First-principles data

When the (110) facet of ZnTaTi2 (No. 123) (t_film = 4.5 Å) is calculated with PBEsol+DMFT, the largest lasting magnetic moment of any d shell in the paramagnetic regime is 0.297 μ_B, the largest instantaneous d-electron local moment is 1.711 μ_B and the mass enhancement factor is 1.215. We ran PBEsol+DMFT on Cu5Ni6Ir (No. 71) and found that its largest lasting magnetic moment of any d shell in the paramagnetic regime is 0.238 μ_B, its largest instantaneous d-electron local moment is 1.018 μ_B and its mass enhancement factor is 1.737. When a substitutional Ni impurity at the S site (Ni_S) (site 4 of 8) in AsS2 (No. 4) (sublattice concentration 1/16) is calculated with PBEsol+DMFT, the largest lasting magnetic moment of any d shell in the paramagnetic regime is 0.000 μ_B and the largest instantaneous d-electron local moment is 0.676 μ_B. We ran PBEsol+DMFT on the (010) facet of Mn2Ca2P2N (No. 12) (t_film = 5.5 Å) and found that its largest lasting magnetic moment of any d shell in the paramagnetic regime is 2.315 μ_B and its largest instantaneous d-electron local moment is 2.822 μ_B.